Computed values

[r²SCAN] Pt6 Rh1 Sn1 (space group P4/mmm): ρλ figure of merit along the worst transport axis = 18.8 ×10⁻¹⁶ Ω m²
[r²SCAN] Ca8 Pd1 Pt2 (space group Cm): ρλ figure of merit along the worst transport axis = 46.3 ×10⁻¹⁶ Ω m²
[r²SCAN] Hf4 Mn1 Pd1 (space group P4/mmm): ρλ figure of merit along the worst transport axis = 20.3 ×10⁻¹⁶ Ω m², current spin polarization = 10 %
[r²SCAN] In1 Pd5 Sc3 (space group P6_3/mcm): ρλ figure of merit along the worst transport axis = 19.0 ×10⁻¹⁶ Ω m²